Simulation summary

At the HSE06 (partly with r2SCAN force constants) + T-matrix and Boltzmann transport level, In-site Ir (Ir_In) in rhombohedral indium gallium zinc oxide (space group R3m, rhombohedral) (ordered structure, neutral defects, concentration 1 × 10²⁰ cm⁻³, directionally averaged) (remark: the same calculation in r2SCAN missed its lab check; the real, disordered material conducts heat much less well) shows a κL (300 K, defect mass perturbation only) of 22.3 W/mK and a κ_lat at room temperature with the defect modeled as a pure force-constant perturbation of 23.5 W/mK.

According to r2SCAN + T-matrix and Boltzmann transport, C-site Ga (Ga_C) in 3C-silicon carbide (+1 charge state with 2 unpaired e⁻, excluding scattering by free carriers) (remark: this method missed its lab check on dopants that give free carriers; the defect's scattering is probably a little low; leaves out scattering by the defect's spin or reorientation; may not be converged in the phonon mesh; rough, as it's largely extrapolated to long waves; rough, as its electronic state depends on the k-points) has a phonon thermal conductivity at room temperature and a defect density of 1 × 10²¹ cm⁻³ of 57.4 W/mK.